{"formula": "lone Pt ad-atom on Mo(100)", "xc": "DFT-PBEsol", "shortest distance to an Mo atom at the most stable adsorption site [Å]": 2.61, "vertical distance above the outermost atom of the clean surface, at the minimum-energy site [Å]": 1.19, "Bader charge in the most favourable adsorption site [e]": -1.04, "abs(μ_spin) on the adatom (Hirshfeld, lowest site) [μ_B]": 0.00}